DFT results

| Formula | Case | Functional | Remark | Surface excess stress per side of the slab, parallel to the 6.81 Å cell axis (negative if compressive) [N/m] | Excess in-plane normal force per unit width per face perpendicular to the 6.81 Å cell edge (positive in tension) [N/m] | Magnitude of the excess shear stress per face along the 6.81 Å cell edge [N/m] |
|---|---|---|---|---|---|---|
| a free-standing (011) film of 5 cation layers cut from polar orthorhombic (Pmn21) HfO2 | indexed on a 3.4 × 5.1 × 3.8 Å cell, with 1 HF taken up on each face per 43 Å² cell, faces named by its polarization as cut | r2SCAN+rVV10 | not checked against measurements; the film left that phase as it relaxed, and what it became depends on the search | 4.35 | -1.72 | 1.77 |